Within LDA (on a learned potential's structures, which DFT didn't relax again where its forces were small, with any size correction from that potential's own relaxations), PbFCl-type NdOCl (ion: Cu, by: interstitial, directions: 1) is found to have a migration barrier for interstitial Cu of 1.11 eV.
LuInO3 (space group R-3, no. 148) (ion: Cu, by: interstitial, directions: 1) was studied in r2SCAN (on a learned potential's structures, which DFT didn't relax again where its forces were small, with any size correction from that potential's own relaxations), where its migration barrier for interstitial Cu equals 1.19 eV.
HoOF (space group P-43m, no. 215) (ion: Cu, by: interstitial, directions: 1) was studied in r2SCAN (on a learned potential's structures, which DFT didn't relax again where its forces were small, with any size correction from that potential's own relaxations), where its migration barrier for interstitial Cu equals 1.84 eV.
Lu2Be2SiO7 (space group P-421m) (ion: Cu, by: interstitial, directions: 1) was studied in r2SCAN (on a learned potential's structures, which DFT didn't relax again where its forces were small, with any size correction from that potential's own relaxations), where its migration barrier for interstitial Cu equals 1.11 eV.
Within r2SCAN (on a learned potential's structures, which DFT didn't relax again where its forces were small, with any size correction from that potential's own relaxations), Ba3SiO5 (space group I4/mcm, no. 140) (ion: Cu, by: interstitial, directions: 1) is found to have a migration barrier for interstitial Cu of 0.92 eV.
Within r2SCAN (on a learned potential's structures, which DFT didn't relax again where its forces were small, with any size correction from that potential's own relaxations), Sr4Al6O12Te (space group I-43m) is found to have a migration barrier for interstitial Cu of 1.51 eV.
Within r2SCAN (on a learned potential's structures, which DFT didn't relax again where its forces were small, with any size correction from that potential's own relaxations), Sr3YRhO6 (space group R-3c, no. 167) (ion: Cu, by: interstitial, directions: 1) is found to have a migration barrier for interstitial Cu of 1.01 eV.
Within r2SCAN+U (on a learned potential's structures, which DFT didn't relax again where its forces were small, with any size correction from that potential's own relaxations), Ca3CoScO6 (space group R-3c, no. 167) is found to have a migration barrier for interstitial Cu of 0.67 eV.
pabstite (BaSnSi3O9) was studied in r2SCAN (on a learned potential's structures, which DFT didn't relax again where its forces were small, with any size correction from that potential's own relaxations), where its migration barrier for interstitial Cu equals 1.01 eV.
LaAlSi3O9 (space group P-6c2, no. 188) (ion: Cu, by: interstitial, directions: 1) was studied in r2SCAN (on a learned potential's structures, which DFT didn't relax again where its forces were small, with any size correction from that potential's own relaxations), where its migration barrier for interstitial Cu equals 1.73 eV.
Within r2SCAN (on a learned potential's structures, which DFT didn't relax again where its forces were small, with any size correction from that potential's own relaxations), Zn4B6O12Te (space group I-43m, no. 217) (ion: Cu, by: interstitial, directions: 1) is found to have a migration barrier for interstitial Cu of 1.52 eV.
Ra2YTaO6 (space group Fm-3m, no. 225) (ion: Cu, by: interstitial, directions: 1) was studied in r2SCAN (on a learned potential's structures, which DFT didn't relax again where its forces were small, with any size correction from that potential's own relaxations), where its migration barrier for interstitial Cu equals 1.09 eV.
In2CrGeO8 (space group Amm2, no. 38) (ion: Cu, by: interstitial, directions: 1) was studied in r2SCAN (on a learned potential's structures, which DFT didn't relax again where its forces were small, with any size correction from that potential's own relaxations), where its migration barrier for interstitial Cu equals 1.60 eV.
Within r2SCAN (on a learned potential's structures, which DFT didn't relax again where its forces were small, with any size correction from that potential's own relaxations), Y2Be2SiO7 (space group P2_1, no. 4) (ion: Cu, by: interstitial, directions: 1) is found to have a migration barrier for interstitial Cu of 1.59 eV.
Within r2SCAN (on a learned potential's structures, which DFT didn't relax again where its forces were small, with any size correction from that potential's own relaxations), La2Be2SiO7 (space group P-42_1m, no. 113) (ion: Cu, by: interstitial, directions: 1) is found to have a migration barrier for interstitial Cu of 0.88 eV.
Within PBEsol (on a learned potential's structures, which DFT didn't relax again where its forces were small, with any size correction from that potential's own relaxations), BaGeSi3O9 (space group P-6c2, no. 188) (ion: Cu, by: interstitial, directions: 1) is found to have a migration barrier for interstitial Cu of 1.36 eV.